First-principles data

r²SCAN gives Ga8As7P [F-43m, cubic] an enthalpy of formation of -0.46 eV/atom. r2SCAN0 predicts that HgSi2O5 [P21/c, monoclinic] has an enthalpy of formation of -2.39 eV/atom. r²SCAN gives NaAsP2O7 [P1, triclinic] an enthalpy of formation of -2.07 eV/atom. r²SCAN gives Ta2Ni2InGa [P-4m2] an enthalpy of formation of -0.23 eV/atom. r²SCAN predicts that K2NaP [R3m, rhombohedral] has an enthalpy of formation of -0.36 eV/atom. r2SCAN+rVV10 predicts that CuGaGe2N4 [I-4, tetragonal] has an enthalpy of formation of -0.26 eV/atom. r2SCAN+rVV10 gives CsSrAsSe4 [P21, monoclinic] an enthalpy of formation of -1.13 eV/atom. r2SCAN+rVV10 gives Mg11Zn(NO3)2(OH)14F8 [P1, triclinic] an enthalpy of formation of -2.10 eV/atom. r2SCAN+U predicts that Ni3Mo2O6 [C2/m] has an enthalpy of formation of -1.47 eV/atom. r²SCAN gives HgPdTe [Pnma, orthorhombic] an enthalpy of formation of -0.16 eV/atom. HSE predicts that InGa5N6 [R3, rhombohedral] has an enthalpy of formation of -0.43 eV/atom. r2SCAN+rVV10 gives ScBr3 [R-3, rhombohedral] an enthalpy of formation of -1.95 eV/atom. Experimentally, it has a formation enthalpy of -743.1 kJ/mol, or -1.925 eV/atom (298 K). r2SCAN+rVV10 gives HgCdO2 [C2/m, monoclinic] an enthalpy of formation of -0.89 eV/atom. r²SCAN predicts that SiC3 [Pnma, orthorhombic] has an enthalpy of formation of 0.60 eV/atom. r2SCAN+rVV10 gives LiMgGa2AlTe4 [P21/c] an enthalpy of formation of -0.66 eV/atom. r2SCAN+U predicts that RbNaMo2O4 [P63/mmc, hexagonal] has an enthalpy of formation of -1.90 eV/atom. PBE0 gives Ba2Te7O16 [C2] an enthalpy of formation of -1.33 eV/atom. r2SCAN+U gives Hf2MoO6 [P-1, triclinic] an enthalpy of formation of -3.21 eV/atom. r²SCAN gives CsHgSbTe3 [P21/m] an enthalpy of formation of -0.51 eV/atom. r²SCAN predicts that V2Au3N [P-3m1, trigonal] has an enthalpy of formation of -0.53 eV/atom. r²SCAN predicts that Ag3SbTe4 [I-42m, tetragonal] has an enthalpy of formation of -0.06 eV/atom. optB86b-vdW predicts that CsPt2S3 [R-3m, rhombohedral] has an enthalpy of formation of -0.74 eV/atom. r²SCAN gives Al2Ta6O11 [P-3m1, trigonal] an enthalpy of formation of -2.73 eV/atom. r²SCAN gives LiInPb2 [P4/mmm, tetragonal] an enthalpy of formation of -0.15 eV/atom.